Computed values

1. LuHfB8 in Cmmm: DFT-r2SCAN D_calc 7.72 g/cc, energy above the convex hull of competing phases 173 meV atom⁻¹, cohesive energy of the solid 6.48 eV per atom, DOS(E_F) 0.15 per eV per atom
2. orthorhombic Na₂CaS₂ in Pbcn: DFT-r2SCAN formation energy from the elements -1.61 eV per atom
3. triclinic KHSO₄·H₂O in P1: r2SCAN+rVV10 formation energy from the elements -1.50 eV per atom
4. triclinic RbBeB₃O₆ in P1: r2SCAN+rVV10 D_calc 2.84 g/cc, cohesive energy of the solid 6.34 eV per atom
5. monoclinic FrTlLu₂Se₄ in P2/m: HSE06 with spin-orbit coupling theoretical band gap 1.77 eV
6. tetragonal PbBiO₂F in P4/nmm: r2SCAN+rVV10 net magnetic moment μ 0.00 Bohr magnetons per atom
7. monoclinic Ta₆Ni₇Ir₂Pt₅ in Cm: DFT-r2SCAN DOS(E_F) 0.40 per eV per atom
8. hexagonal Sr₃I₄ in P6₃/mmc: r2SCAN+rVV10 formation energy from the elements -1.53 eV per atom